Simulation summary

Task: estimate the ωB97X-D3(BJ) result for the product complex of the gas-phase ligand exchange ZnCl2 + AlI3 → ZnClI + AlClI2 (singlet).
Answer: zinc–chlorine distance for the bond that the reaction cleaves 2.49 Å, Zn-Cl Mayer bond order (bond broken by the reaction) 0.42, aluminum–iodine distance for the bond that the reaction cleaves 5.15 Å, Al-I Mayer bond order (bond broken by the reaction) 0.00, r_Zn–I (bond formed during the reaction) 2.42 Å and Mayer bond order of the Zn–I bond formed in the reaction 1.17